Simulation summary

| formula | system | theory | remark | result |
|---|---|---|---|---|
| CF3 adsorbed on Ru(0001), with a quarter layer of O in hcp hollows (2×2) | coverage 0.99 per nm², intact | rev-vdW-DF2 | not checked against measurements | adsorption energy (negative if bound) -2.20 eV |
| cubic gallium monophosphide | gallium-site copper (CuGa), N_defect = 1e20 cm^-3, charge state -2, free-carrier scattering omitted | PBEsol (partly with r2SCAN force constants) + T-matrix and Boltzmann transport | the same calculation in r2SCAN missed its lab check on dopants that give free carriers; the change in the bonds probably reaches beyond the atoms calculated | κL (300 K, defect mass perturbation only) 95.5 W/m-K |